DFT results

With r2SCAN, we obtain for Ca(Zr) in monoclinic zirconia (charge -2) a Bader charge of O (mean over 2 atoms 2.2 Å from the defect's centre) of -1.29 e, a Bader charge of O (one atom 2.3 Å from the defect's centre, the lower in value of 2 sorts there) of -1.35 e, a Bader charge of O (one atom 2.3 Å from the defect's centre, the higher in value of 2 sorts there) of -1.29 e, a Bader charge of O (mean over 3 atoms 2.4 Å from the defect's centre) of -1.35 e, a Bader charge of Zr (one atom 3.3 Å from the defect's centre) of 2.64 e and a Bader charge of Zr (mean over 4 atoms 3.4 Å from the defect's centre) of 2.65 e.

Calculations on the gas-phase ion-pair formation e⁻ + CClBrI → CClBr⁺ + I⁻ + e⁻ with ωB97M-V//ωB97X-D3(BJ) (remark: not checked against measurements) yield a thermochemical threshold energy at 0 K of 7.62 eV.

With rev-vdW-DF2, we obtain for Si-terminated IrSi(011) slab (axes b < a < c) carrying adsorbed CHNC a shortest bond from adsorbate C to surface Ir of 1.97 Å, a shortest bond from adsorbate C to surface Si of 1.89 Å, a longest C-N bond length within the adsorbate of 1.32 Å and a C-H bond length within the adsorbate of 1.10 Å.

With RPBE on rescaled rev-vdW-DF2 geometries, we obtain for I-doped stepped Ru(10-15) (one dopant atom on the Ru site 2.3 Å below the surface) (remark: the same calculation in rev-vdW-DF2 missed its lab check on pure metals; metastable, as a structure with a displaced host atom lies over 1 eV lower) a substitution energy (I taken from gaseous HI minus ½ H2, Ru returned to solid Ru) of 3.90 eV and a segregation energy (from the like site 3.9 Å deep, negative if this site is favored) of -0.21 eV.

With r2SCAN, we obtain for an O atom (bonded to 3 In and 1 Zn; 2.42 Å from the defect) at interstitial H (charge +1; as a hydroxyl; nearest metals Zn at 2.4 Å, Zn at 2.6 Å, In at 2.7 Å, In at 2.7 Å and In at 2.8 Å) in amorphous mixed oxide of indium, gallium and zinc in the atomic proportions 2:2:1 (remark: such values missed their lab check; a learned potential made the glass) a quadrupole coupling C_Q of ¹⁷O of 2.50 MHz and a field-gradient asymmetry η of 0.37.

Calculations on an O atom (bonded to 1 In and 3 Zn at 1.92 to 2.31 Å) in amorphous mixed oxide of indium, gallium and zinc in the atomic proportions 1:1:2 (defect-free, quenched sample 3) with r2SCAN with semicore states (remark: such values missed their lab check; a learned potential made the glass) yield a quadrupole coupling C_Q of ¹⁷O of -1.17 MHz.

Calculations on Ir on Hf's site in monoclinic HfO2 (space group P21/c) (in its lowest form at each charge) with r2SCAN (remark: not checked against measurements) yield a lowest principal value of the elastic dipole (positive if it expands the crystal) (charge -1, Fermi level at the valence band top) of -6.3 eV, a middle principal value of the elastic dipole (positive if it expands the crystal) (charge -1, Fermi level at the valence band top) of 1.9 eV and a highest principal value of the elastic dipole (positive if it expands the crystal) (charge -1, Fermi level at the valence band top) of 7.2 eV.

With LAK on r2SCAN geometries, we obtain for an In atom (bonded to 5 O at 2.14 to 2.32 Å) in amorphous mixed oxide of indium, gallium and zinc in the atomic proportions 5:1:6 (defect-free, quenched sample 4) (remark: such values missed their lab check, which had only other elements; a learned potential made the glass) a quadrupole coupling C_Q of ¹¹⁵In of 176 MHz.

With ωB97M-V//ωB97X-D3(BJ), we obtain for the gas-phase ion-pair formation e⁻ + RhCp(SMe2) → Rh(SMe2)⁺ + Cp⁻ + e⁻ (remark: not checked against measurements; a ground state's spin is unsure) a thermochemical threshold energy at 0 K of 7.46 eV.

With PBE0-D3(BJ)//ωB97X-D3(BJ), we obtain for the gas-phase reaction Si(CH3)3(OCH3) + cyclo[NHSiH2NHSiH2] → Si(CH3)3(cyclo[NSiH2NHSiH2]) + CH3OH (second reactant: a molecular model of a silazane ring of two Si; surface modeled: silicon nitride) (remark: not checked against measurements; a structure keeps a stray imaginary mode) a reaction enthalpy at 298 K of 16.7 kJ/mol.

Calculations on a Zn atom (bonded to 5 O; 2.49 Å from the defect) at interstitial H (charge +1; as a hydroxyl; nearest metals In at 2.3 Å, Zn at 2.5 Å, In at 2.6 Å, Zn at 3.0 Å and In at 3.1 Å) in amorphous mixed oxide of indium, gallium and zinc in the atomic proportions 2:1:3 with r2SCAN (remark: such values missed their lab check; a learned potential made the glass) yield a quadrupole coupling C_Q of ⁶⁷Zn of -17.1 MHz and a field-gradient asymmetry η of 0.73.

With HSE06 on r2SCAN+rVV10 geometries, we obtain for Mg-substituted m-phase HfO2 (P21/c) with a Mg cation fraction of 3.12% and a compensating O-vacancy fraction of 1.56% (clamped to the polar phase's (111) plane at -2% biaxial strain, in its own lowest orientation, one quasi-random Hf31MgO63 cell) (remark: not checked against measurements; the monoclinic phase is strongly distorted) a calculated band gap (counting any defect levels) of 5.65 eV.

Calculations on the gas-phase dissociative ionization e⁻ + SiHEt2 → SiHEt + C2H5⁺ + 2 e⁻ with PBE0-D3(BJ)//ωB97X-D3(BJ) (remark: not checked against measurements) yield a thermochemical threshold energy at 0 K of 10.81 eV.

Calculations on single Y adatom on a free-standing pristine InSe monolayer (where it lands) with r2SCAN+rVV10 (remark: this method missed its lab check) yield a distance from the sheet's mid-plane of 3.89 Å.

With r2SCAN+rVV10, we obtain for the reaction Cl* + H* → HCl(g) (recombinative desorption) at two neighbouring top atoms (Ga-Cl and Ga-H) on otherwise H-covered GaN(0001) (H on three top atoms in four, 1.05 nm² cell) a zero-point correction to the reaction energy (to the separated products) of -0.08 eV.

With ωB97M-V/SMD//B3LYP-D4, we obtain for the transformation of Zr(OH)3(OZr(OH)3) into Zr(OH)3(NH2) and Zr(OH)4 by reaction with NH3 under aqueous conditions (undissociated molecules at 1 mol/L in pure water, no explicit solvent) (remark: checked against only a few measurements) a Gibbs energy of reaction at 25 °C of 69.9 kJ/mol and an electronic energy of reaction of 77.8 kJ/mol.

With PBEsol + transition-state theory with r2SCAN vibrations, we obtain for the Sc atom adsorbed on the mixed Sc–Si termination of CrB-type ScSi(001) (ideal cut) (remark: the same calculation in r2SCAN missed its lab check on pure metals' adatoms; uses lower magnetic states in which it wasn't relaxed) a log10 of the defect's own diffusion coefficient in cm²/s at 300 °C (along [100]) of -12.0, a log10 of the surface mass-transport diffusivity δD in cm³/s at 100 °C (along [100], stoichiometric crystal) of -44.6, a log10 of the surface mass-transport diffusivity δD in cm³/s at 300 °C (along [100], stoichiometric crystal) of -32.3 and a log10 of the surface mass-transport diffusivity δD in cm³/s at 400 °C (along [100], stoichiometric crystal) of -28.9.

With LC-ωPBE-D3(BJ)/SMD//B3LYP-D4 with no outer waters, we obtain for the aqueous conversion of [Sb(C4H3O6)(OH)]⁻ (distorted trigonal pyramidal, singlet, ligand bound by 1 alcohol O and 1 carboxyl O, protonated at alcohol O) to [Sb(C4H3O6)(OH)(H2O)]⁻ (seesaw, singlet, ligand bound by 1 alcohol O and 1 carboxyl O, protonated at alcohol O) (balanced by liquid water; ligand, in any protonation state: L-tartrate) (remark: not checked against measurements) a standard Gibbs energy change at 25 °C of 9.4 kJ/mol.

Calculations on K2SnBi (space group Pbcm) (r2SCAN structure, axes c < a < b) with LAK (remark: without dispersion, so weakly bound layers or chains may lie too far apart) yield a ballistic conductance per area (across the (001) plane) of 0.170 ×10¹⁵ S/m², a ballistic conductance per area (across the (100) plane) of 0.0257 ×10¹⁵ S/m², a ballistic conductance per area (across the (010) plane) of 0.0271 ×10¹⁵ S/m², a ballistic conductance per area (across the (110) plane) of 0.0282 ×10¹⁵ S/m², a ballistic conductance per area (across the (101) plane) of 0.127 ×10¹⁵ S/m² and a ballistic conductance per area (across the (011) plane) of 0.155 ×10¹⁵ S/m².

With optB88-vdW//rev-vdW-DF2, we obtain for OH* on Al/Sc-terminated Al3Sc(111) (1.16 nm² cell) (remark: not checked against measurements; the surface itself rearranges; at best metastable in rev-vdW-DF2) a mean formation energy per adsorbate (15.5 per nm², against H2O(g) and H2(g)) of -1.37 eV.

Calculations on an isolated Zr adatom on C49-type ZrSi2(021) with Si termination (top atoms shifted to the lowest form found in the cut's own cell) with RPBE (remark: the same calculation in r2SCAN missed its lab check on pure metals' adatoms; a lower path may exist; uses lower magnetic states in which it wasn't relaxed) yield a migration barrier (across [100]) of 1.40 eV and an activation energy of diffusion, formation plus migration (across [100], stoichiometric crystal at 300 °C) of 3.28 eV.

With r2SCAN with half a core hole, we obtain for an O atom (neighbours Zn at 1.86 Å (which has 3 O), Ga at 1.89 Å (4 O), Zn at 1.95 Å (3 O), Zn at 2.17 Å (3 O); 2.7 Å from the defect) at an O vacancy (charge 0; the missing O was bonded to 1 Ga and 2 Zn; nearest metals Zn at 1.6 Å, Ga at 1.6 Å, Zn at 2.2 Å, Zn at 2.6 Å and Ga at 3.3 Å) in amorphous mixed oxide of indium, gallium and zinc in the atomic proportions 1:3:6 (1 eV broadening, energy scale calibrated to ZnO's measured peak) (remark: not checked against measurements; a learned potential made the glass) a peak cross-section of the O K-edge absorption (1st of 4 peaks) of 1.23 Mb, a peak cross-section of the O K-edge absorption (2nd of 4 peaks) of 0.87 Mb, a peak cross-section of the O K-edge absorption (3rd of 4 peaks) of 0.79 Mb and a peak cross-section of the O K-edge absorption (4th of 4 peaks) of 0.59 Mb.

With scalar-relativistic PBE0, we obtain for a free pair of neutral molybdenum and antimony atoms (lowest electronic state found, head-on collision, by centre-of-mass energy) (remark: not checked against measurements) a distance of closest approach (at 1000 eV) of 0.704 Å and a distance of closest approach (at 3000 eV) of 0.504 Å.

With ωB97M-V/SMD//B3LYP-D4 with no outer waters, we obtain for [Cr(H2O)6]2+ in water (octahedral, quintet) an intrinsic atomic orbital charge on Cr of 1.30 e, a mean intrinsic atomic orbital charge per water ligand of 0.12 e, an intrinsic atomic orbital charge on the most positive H of 0.441 e and a spin population on Cr of 3.88.

With RPBE//r2SCAN+rVV10, we obtain for the removal of one surface atom as GeBr4(g) on initially bare Si0.5Ge0.5(100), with buckled dimers (p(2×2)), after adsorbing 6.5 Br per nm² (1.23 nm² cell) (remark: not checked against measurements; an upper bound; one random arrangement of the alloy) a removal energy (at the easiest site found, with any ligands taken from the surface) of 4.57 eV.

With r2SCAN+rVV10 with HSE06 band edges, we obtain for Al(Zn) in zinc telluride (space group F-43m) (with the pure elements as reservoirs) (remark: not checked against measurements) a formation energy with Fermi level in mid gap of 0.41 eV and a most stable charge with Fermi level in mid gap of 1 e.

With rev-vdW-DF2 on r2SCAN+rVV10 geometries, we obtain for the reaction Si-O + H2O → Si-OH + H-O of one molecule with one Si-O bond in fluorosilicate glass (SiOF) with 7% F (modelled as Si36F8O68) (at one 1.63 Å bond picked as typical, with the attacked Si bonded to 4 O, and the leaving O to 2 Si at an angle of 130° to the bond) (remark: not checked against measurements; the glass is a bond-switching model) an energy of the molecule beside the bond before it reacts (relative to the free gas and the empty glass) of 0.42 eV.

With B2GP-PLYP-D3(BJ)//ωB97X-D3(BJ), we obtain for the gas-phase ion-pair formation e⁻ + 1-C6H12 → CH3CH2CHCH2CHCH2⁺ + H⁻ + e⁻ (parent molecule: 1-hexene) (remark: not checked against measurements) a thermochemical threshold energy at 0 K of 10.27 eV.

With r2SCAN+rVV10, we obtain for polar o-Hf0.5Zr0.5O2 with 3.12% of the cations replaced by Co and 1.56% of the O sites left vacant as compensation (stress-free, one quasi-random Zr16Hf15CoO63 cell, uniform polarization reversal with oxygen crossing the cation planes, through Pbcm) (remark: not checked against measurements) a switching barrier of 142.3 meV per formula unit, an energy of the reversed state relative to the start, with the dopants left in place of 0.6 meV per formula unit and a spontaneous polarization (half the charge switched along c) of 66.2 μC/cm².

Calculations on Ni2Ga (space group P6_3/mmc) (r2SCAN structure) with PBEsol + Boltzmann transport with a constant mean free path (remark: not checked against measurements; the lattice has imaginary phonons at 295 K in one or more functionals) yield a transverse orbital magnetoresistance Δρ/ρ (averaged over three axes, with field times mean free path at 100 T nm) of 0.46 %, a transverse orbital magnetoresistance Δρ/ρ (averaged over three axes, with field times mean free path at 1000 T nm) of 17 %, a longitudinal orbital magnetoresistance Δρ/ρ (averaged over three axes, with field times mean free path at 100 T nm) of 0.17 % and a longitudinal orbital magnetoresistance Δρ/ρ (averaged over three axes, with field times mean free path at 1000 T nm) of 4.8 %.

With B2GP-PLYP-D3(BJ)//ωB97X-D3(BJ), we obtain for gaseous SnMe3(acac) (name: (acetylacetonato)trimethyltin) (remark: not checked against measurements) a vertical ionization energy of 8.46 eV, an adiabatic ionization energy of 7.39 eV, an adiabatic electron affinity of 0.14 eV and an anion vertical detachment energy of 0.54 eV.

Calculations on an orthorhombic (Pca2_1) Hf0.5Zr0.5O2(001) ferroelectric capacitor with Pt(111) electrodes at zero bias (8 cation planes thick, ordered alloy, fcc Pt strained to fit the film, abrupt single-domain model, polarization counted from cubic fluorite) with TASK on r2SCAN+rVV10 geometries (remark: the same calculation in HSE06 missed its lab check; the electrode is strained by up to 5.7%; an electrode reconstructed) yield an electron barrier (interface that the polarization points away from) of 3.26 eV, an electron barrier (interface that the polarization points toward) of 3.40 eV, a hole barrier (interface that the polarization points away from) of 2.07 eV and a hole barrier (interface that the polarization points toward) of 1.93 eV.